Calculated properties

(100)-oriented cubic Mo4SiSe8 surface (#216); r2SCAN+rVV10; surface energy per unit area 0.58 J m-2
(321)-oriented cubic nickel zinc arsenide NiZnAs surface (#215), treated as non-magnetic; r²SCAN; surface energy per unit area 1.04 J m-2
(110)-oriented triclinic lithium calcium magnesium fluoride LiCa7Mg16F48 surface (#1); r²SCAN (remark: may be polar); surface energy per unit area 0.57 J m-2
(110)-oriented tetragonal BaSrCaH2S2 surface (#107); r²SCAN; surface energy per unit area 0.39 J m-2
(001)-oriented tetragonal barium oxide BaO3 surface (#113); r2SCAN+rVV10; surface energy per unit area 0.87 J m-2
(010)-oriented orthorhombic C3S2 surface (#64); r2SCAN+rVV10; surface energy per unit area 0.13 J m-2
(10-11)-oriented hexagonal intermetallic Zr3CuBe5 surface (#189); r²SCAN; surface energy per unit area 2.18 J m-2
(023)-oriented orthorhombic manganese tantalum nitride MnTaN2 surface (#63); r2SCAN+rVV10 (remark: perhaps lowered by a distortion); surface energy per unit area 2.20 J m-2
(110)-oriented triclinic (NH4)3NaSn4F12 surface (#1); r²SCAN; surface energy per unit area 0.19 J m-2
Nb9O (P-3m1), (11-20) surface; r²SCAN; surface energy per unit area 2.01 J m-2
(001)-oriented tetragonal intermetallic ZrAl2Sn surface (#139); r²SCAN; surface energy per unit area 1.17 J m-2
Ba3Sc2Te2O12 (P-4m2), (110) surface; r²SCAN (remark: may be polar); surface energy per unit area 1.21 J m-2